Computed values

compound & symmetry & system & experiment & functional & remark & result \\
\hline
LaPdCu4 & R3m & Au substituting for Pd, 1 in 4 & - & PET-OMat-S (machine-learned potential) & - & substitution energy E$_{sub}$ 0.44 eV \\
ReCoSi2 & P21 & (001) surface, 14.0 Å film & - & LDA & - & work function 4.51 eV \\
Ta$_{2}$HfC$_{3}$ & P$\bar{3}$m1, #164 & V$_\text{Ta}$ (q = 0) center, 24-atom cell & - & GGA-PBEsol & - & DOS within ~0.4 eV of E$_{F}$ 0.253 states/eV per atom \\
SiGeC$_{2}$ & - & ultrathin sheet & - & GGA-PBE & - & cell parameter a 3.178 Å; mean NN distance 1.811 Å; thickness excluding van der Waals radii 0.000 Å; average bond length from Si to its 3 closest atoms 1.800 Å; average bond length from Ge to its 3 closest atoms 1.871 Å \\
willemite-II Si3N4 & I-43d & C substituting for N, 12.5% C & - & WC & doubtful: the cells may be in different spin or electronic states, so their differences needn't come from the stated change & total spin magnetic moment of the cell 0.000 μB; maximum spin magnetic moment on a single atom 0.000 μB \\
AlGa$_{3}$In$_{2}$N$_{6}$ & P3m1, #156 & O$_\text{N}$ center (site 3 of 6), 1 in 24 & - & MACE-MPA-0 (machine-learned potential) & - & substitution energy E$_{sub}$ -2.06 eV \\
NiCo$_{2}$Fe & I$\bar{4}$m2, #119 & (100) face, 7.0 Å film & - & EAM (force field) & - & surface energy 1.91 J/m² \\
K2NiF4-type CrSr$_{2}$O$_{4}$ & - & (001) face, 6.4 Å film & - & r²SCAN & doubtful: it includes the strain energy of another functional's geometry & surface energy 0.71 J/m² \\
Nb3CN2 & Immm & - & - & GGA-PBE & - & DOS within ~0.2 eV of E$_{F}$ 0.431 states/eV per atom \\
LiAsF6 & R-3 & Ru substituting for As, 1 in 4 & - & GGA-PBE & doubtful & maximum spin magnetic moment on a single atom 1.559 μB \\
chalcopyrite CuGaSe2 & I-42d & (110) surface, 7.9 Å film & CuGaSe2 (I-42d): electron affinity 4 eV & GGA-PBE & - & electron affinity (EA) 3.94 eV \\
Al$_{6}$P$_{2}$As$_{3}$Sb & Cm, #8 & (010) face, 18.2 Å film & - & PET-OMat-S+D3(BJ) (machine-learned potential) & - & surface energy 0.89 J/m² \\
HfZrTi2Ge2Si6 & C2 & - & - & GGA-PBEsol & - & DOS within ~0.4 eV of E$_{F}$ 0.354 states/eV per atom; mixing energy relative to HfTiGeSi$_{3}$ and ZrTiGeSi$_{3}$ in the C2 structure 0.038 meV atom⁻¹ \\
ZrSSe & P3m1, #156 & ultrathin sheet, 2 layers & - & MACE-MPA-0+D3(BJ) (machine-learned potential) & - & energy of cleavage 0.44 J/m² \\
TlNiFeTe$_{2}$ & F222, #22 & - & - & LDA & - & DOS within ~0.4 eV of E$_{F}$ 0.911 states/eV per atom; degree of spin polarisation around E$_{F}$ -22.35 %; maximum spin magnetic moment on a single atom 2.236 μB \\
Al$_{4}$Ga$_{4}$SiGe$_{3}$O$_{20}$ & P1, #1 & - & - & GGA-PBE & - & hole conductivity effective mass (directional harmonic mean) 2.815 m₀; mixing energy relative to GaAlGeO$_{5}$ and GaAlSiO$_{5}$ in the Pc structure 0.632 meV atom⁻¹ \\